Simulation summary

formula & case & functional & remark & free-surface segregation energy from its most stable form, off the lattice sites beside an empty Cu site, in bulk CuAl2 (negative if bound) (solute on the CuAl2 fracture surface) [eV] \\
\hline
substitutional S on the Cu sublattice at the Al-terminated θ-CuAl$_2$(001)/TiN(001) coincidence interface & 0.72 nm² of interface per solute atom, surface cell ratio 1:4, relative rotation 0°, residual TiN strain 0.3% / 0.3% & r2SCAN & not checked against measurements; an idealized interface, with no sites tried inside the TiN & -2.41 \\